DFT results

According to rVV10, Br replacing Se (BrSe) in Hg2CdS2Se (C2) (1 in 4) has a substitution energy of 0.1 eV.